According to BLYP, Ni₅Tl [Cmmm] has an E_form of 0.3 eV/atom.

According to LDA, InAl₄P₂Sb₃ [R3m] (remark: doubtful: it includes the strain energy of another functional's geometry) has an E_form of -0.2 eV/atom.

At the SOGGA level, BaMgF2 [R-3m] shows an E_form of -2.6 eV/atom.

At the PET-OMat-S (machine-learned potential) level, MgCo6P4 [P-6m2] shows an E_form of -0.6 eV/atom.

At the SevenNet-0 (machine-learned potential) level, CeAg₂Cd [Fm3̄m] shows an E_form of -0.2 eV/atom.

According to PBEsol, LiSc₂NbO₆ [R3] has an E_form of -3.1 eV/atom.

At the HSE06 level, Ga₄PAs₂Sb [R3m] shows an E_form of -0.4 eV/atom.

At the HSE06 level, Cd₂HgZnS₃Se [Pm] shows an E_form of -0.7 eV/atom.

According to r2SCAN, LaCoNiAs₂ [I4̄m2] (remark: doubtful: it relaxed to a cell whose proportions differ from the given one's by over 8%) has an E_form of -0.8 eV/atom.

At the SCAN level, La₅NaS₈ [I4̄] (remark: doubtful: it includes the strain energy of another functional's geometry) shows an E_form of -2.4 eV/atom.

According to LDA, MgCdTe₂ [I4̄2d] has an E_form of -0.6 eV/atom.

At the SCAN+rVV10 level, MgCdZn₂O₄ [Amm2] (remark: doubtful: it includes the strain energy of another functional's geometry) shows an E_form of -1.8 eV/atom.

At the r2SCAN level, Cs₂SrZn₂Se₄ [C2/m] shows an E_form of -1.4 eV/atom.

According to r²SCAN+rVV10, CsKGeCl₆ [F4̄3m] has an E_form of -1.7 eV/atom.

At the HSE06 level, Sc₂Se₂Te [Immm] shows an E_form of -1.8 eV/atom.

At the LDA level, ScZnNiIn [F-43m] shows an E_form of -0.4 eV/atom.